Computed values

Mg2GaAlO5 (space group Cc) was studied in r2SCAN, where its total magnetic moment per atom equals 0.00 μB per atom.
La3VO7 (space group Cm) was studied in r2SCAN, where its total magnetic moment per atom equals 0.00 μB per atom.
Sc18O4N13H (space group P4/mmm) was studied in r2SCAN, where its total magnetic moment per atom equals 0.00 μB per atom.
Cs2ZnAlAs2Br (space group I-4m2) was studied in r2SCAN, where its total magnetic moment per atom equals 0.00 μB per atom.
PbSnS2 (space group P21/c) was studied in r2SCAN+rVV10, where its total magnetic moment per atom equals 0.00 μB per atom.
LaTiTaO6 (space group P312) was studied in r2SCANh, where its total magnetic moment per atom equals 0.00 μB per atom.
HgBe4Te5 (space group I-4) was studied in HSEsol, where its total magnetic moment per atom equals 0.00 μB per atom.
Ti6ReN4 (space group I4/mmm) was studied in PBEsol, where its total magnetic moment per atom equals 0.00 μB per atom.
Within r2SCAN, V7Fe17Ga8 (space group I4mm) is found to have a total magnetic moment per atom of 0.07 μB per atom.
Within HSE06, NbRuP (space group F-43m) is found to have a total magnetic moment per atom of 0.00 μB per atom.
Sc2PS (space group R-3m) was studied in r2SCAN, where its total magnetic moment per atom equals 0.00 μB per atom.
Within PBEsol, Nb5SeS4 (space group P-6m2) is found to have a total magnetic moment per atom of 0.00 μB per atom.
Ga2SnTe4 (space group P4/n) was studied in r2SCAN+rVV10, where its total magnetic moment per atom equals 0.00 μB per atom.
Cs6Al4O8(O2) (space group Imm2) was studied in r2SCAN, where its total magnetic moment per atom equals 0.00 μB per atom.
Within r2SCAN, orthorhombic CrVO4 (space group Cmcm) is found to have a total magnetic moment per atom of 0.00 μB per atom.
Tl2GaGe3SiBO12 (space group I-4) was studied in r2SCAN, where its total magnetic moment per atom equals 0.00 μB per atom.
Ir2Al3 (space group P-4c2) was studied in r2SCAN, where its total magnetic moment per atom equals 0.00 μB per atom.
Within r2SCAN, Ni6Zn (space group R-3) is found to have a total magnetic moment per atom of 0.50 μB per atom.
Re8OsPt (space group Pm) was studied in r2SCAN, where its total magnetic moment per atom equals 0.00 μB per atom.
Co3Ni (space group Pm-3m) was studied in r2SCAN, where its total magnetic moment per atom equals 1.57 μB per atom.
Within r2SCAN+rVV10, BaV2O6 (space group Ccce) is found to have a total magnetic moment per atom of 0.00 μB per atom.
Within r2SCAN+U+rVV10, MnZrF6·5H2O (space group C2) is found to have a total magnetic moment per atom of 0.00 μB per atom.
Li6Mg2Ta5Sb5O30 (space group P1) was studied in r2SCAN, where its total magnetic moment per atom equals 0.00 μB per atom.
SnS (space group Pnma) was studied in HSEsol, where its total magnetic moment per atom equals 0.00 μB per atom.
tetragonal TlF (space group P4/nmm) was studied in rev-vdW-DF2, where its total magnetic moment per atom equals 0.00 μB per atom.
Zr2Ru3Sb2 (space group R3m) was studied in r2SCAN, where its total magnetic moment per atom equals 0.00 μB per atom.
Y2O2S (space group Immm) was studied in r2SCAN, where its total magnetic moment per atom equals 0.00 μB per atom.
chalcopyrite CdSnAs2 (space group I-42d) was studied in HSE06, where its total magnetic moment per atom equals 0.00 μB per atom.
Ag2ScInS4 (space group Imma) was studied in HSE06, where its total magnetic moment per atom equals 0.00 μB per atom.
Be5Si3 (space group Cmcm) was studied in r2SCAN, where its total magnetic moment per atom equals 0.00 μB per atom.
Within r2SCAN, Mg2OsH6 (space group Fm-3m) is found to have a total magnetic moment per atom of 0.00 μB per atom.
Zn2Sb3As (space group P41) was studied in r2SCAN, where its total magnetic moment per atom equals 0.00 μB per atom.